Calculated properties

Formula; Space group; System; Theory; Result
ZnIn2; I4/mcm; +0.8% uniaxial strain along [001]; DFT-PBE; "average DOS within approximately ±0.2 eV of the Fermi level 0.394 states/eV per atom; E_strained − E_unstrained 0.100 meV/atom; σ (uniaxial, tension positive) 0.500 GPa"
MnCoPd; P3m1; -; DFT-r2SCAN; "average DOS within approximately ±0.2 eV of the Fermi level 0.747 states/eV per atom; average v_F 4.239 10⁵ m/s; electron spin polarization in an energy window around E_F -66.43 %; maximum local spin moment 3.897 Bohr magnetons"
Mo₂Ru₃Ag₃; Amm2; strained +5.4% in shear between [001] and [010]; DFT-PBEsol; "average DOS within approximately ±0.2 eV of the Fermi level 0.677 states/eV per atom; E_strained − E_unstrained 11.01 meV/atom; σ_shear 4.309 GPa"
AuCu3-type YIn₃; Pm3̄m; -; DFT-r2SCAN; "average DOS within approximately ±0.2 eV of the Fermi level 0.419 states/eV per atom; average v_F 7.588 10⁵ m/s"
alpha-Ta; -; +3% isotropic strain within the (110) plane; optB88-vdW; "average DOS within approximately ±0.2 eV of the Fermi level 1.473 states/eV per atom; average v_F 5.477 10⁵ m/s; ⟨σ_∥⟩ (tension positive) 6.376 GPa"
CuIr; P4/mmm; -; DFT-PBE; "average DOS within approximately ±0.2 eV of the Fermi level 1.561 states/eV per atom; average v_F 3.334 10⁵ m/s; free-carrier plasma energy averaged over all directions 7.347 eV; Drude plasma frequency for light polarized in the basal plane 8.014 eV; intraband plasma energy for polarisation parallel to the c axis 5.787 eV; directionally averaged resistivity–mean free path product 4.498 10⁻¹⁶ Ω m²"
ordered InP₀.₅Sb₀.₅; R3̄m; -; WC; "average DOS within approximately ±0.2 eV of the Fermi level 0.494 states/eV per atom; average v_F 7.895 10⁵ m/s"
HCoS2; Cmcm; -; DFT (LDA); average DOS within approximately ±0.2 eV of the Fermi level 0.241 states/eV per atom
Cd₂LiGe; F4̄3m; -; DFT-PBEsol; "average DOS within approximately ±0.2 eV of the Fermi level 0.414 states/eV per atom; average v_F 9.093 10⁵ m/s"
TiNiSi₄; R3̄m; ε_[112̄0] = -1%, uniaxial; DFT-r2SCAN; average DOS within approximately ±0.2 eV of the Fermi level 0.312 states/eV per atom
Be4CuZn; F-43m; -; DFT-PBEsol; average DOS within approximately ±0.2 eV of the Fermi level 0.153 states/eV per atom
TiNiGeSi; Pm; ε_[100] = +3%, uniaxial; DFT-PBE; "average DOS within approximately ±0.2 eV of the Fermi level 0.602 states/eV per atom; E_strained − E_unstrained 6.034 meV/atom; σ (uniaxial, tension positive) 4.399 GPa"
fcc Sn; -; ε_[111] = +2.4%, uniaxial; RPBE+SOC; "average DOS within approximately ±0.2 eV of the Fermi level 0.540 states/eV per atom; average v_F 14.78 10⁵ m/s"
LiFeS2; P-3m1; -; DFT-PBE; "average DOS within approximately ±0.2 eV of the Fermi level 0.838 states/eV per atom; average v_F 1.292 10⁵ m/s; electron spin polarization in an energy window around E_F -95.02 %; maximum local spin moment 0.891 Bohr magnetons"
Hf₂Si; R3̄m; -; DFT (LDA); "average DOS within approximately ±0.2 eV of the Fermi level 0.369 states/eV per atom; average v_F 3.100 10⁵ m/s"
TiIrSi2; P21/m; +2.25% uniaxial strain along [001]; DFT-PBEsol; "average DOS within approximately ±0.2 eV of the Fermi level 0.589 states/eV per atom; E_strained − E_unstrained 3.011 meV/atom; σ (uniaxial, tension positive) 2.775 GPa"